| Formula | System | Method | Remark | Height of Ta above the clean surface's top atoms [Å] | Displacement of Ta from the lattice site [Å] | Distance from Ta to the nearest Si [Å] | Distance from Ta to the nearest Ti [Å] | Bader charge of Ta [e] | Largest displacement of a host atom [Å] |
|---|---|---|---|---|---|---|---|---|---|
| Si-terminated C49-TiSi<sub>2</sub>(021) surface with one Si atom 5.4 Å below it replaced by Ta | axes a < c < b | rev-vdW-DF2 | the real surface would probably be partly covered by its own adatoms | -5.68 | 0.65 | 2.65 | 2.67 | 0.33 | 0.31 |